{"formula": "cubic Ti2MoCu", "sg": "Fm-3m", "xc": "OFR2", "enthalpy of formation [eV atom⁻¹]": -0.12}
{"formula": "hexagonal Nb2RuTi3", "sg": "P63/mmc", "xc": "PET-OMat-S (machine-learned potential)", "enthalpy of formation [eV atom⁻¹]": -0.19}
{"formula": "Zr3Pd", "sg": "Pm-3n", "xc": "LDA", "remark": "doubtful: it includes the strain energy of another functional's geometry", "enthalpy of formation [eV atom⁻¹]": -0.32}
{"formula": "triclinic In5SnSb2AsTe", "sg": "P1", "xc": "r²SCAN", "enthalpy of formation [eV atom⁻¹]": -0.26}
{"formula": "rhombohedral TiMoZrS3Se3", "sg": "R3", "xc": "rev-vdW-DF2", "enthalpy of formation [eV atom⁻¹]": -1.10}
{"formula": "triclinic InHSe", "sg": "P-1", "xc": "SevenNet-l3i5 (machine-learned potential)", "remark": "doubtful: it includes the strain energy of another functional's geometry", "enthalpy of formation [eV atom⁻¹]": -0.34}
{"formula": "orthorhombic BeCd3TeS3", "sg": "Amm2", "xc": "PBEsol", "enthalpy of formation [eV atom⁻¹]": -0.59}
{"formula": "tetragonal V4Co4Zn3Cu", "sg": "I4mm", "xc": "r²SCAN", "enthalpy of formation [eV atom⁻¹]": -0.10}
{"formula": "trigonal ZrW3S5Te3", "sg": "P3m1", "xc": "MACE-MPA-0 (machine-learned potential)", "remark": "doubtful: it includes the strain energy of another functional's geometry", "enthalpy of formation [eV atom⁻¹]": -0.60}
{"formula": "Sr2AgSn", "sg": "P21/m", "xc": "HSE06", "enthalpy of formation [eV atom⁻¹]": -0.49}
{"formula": "CsRhS2", "sg": "R3m", "xc": "optB88-vdW", "enthalpy of formation [eV atom⁻¹]": -0.92}
{"formula": "rhombohedral KRuO3", "sg": "R-3", "xc": "r²SCAN", "enthalpy of formation [eV atom⁻¹]": -1.38}